1. N on O's site in amorphous InGaZnO4 of low density (5.24 g/cm³), charge 0, with N bonded to Zn at 1.96 Å, Zn at 2.18 Å, In at 2.22 Å, In at 2.24 Å: r²SCAN (remark: a learned potential made the glass) net atomic charge of that N from Bader analysis -1.22 e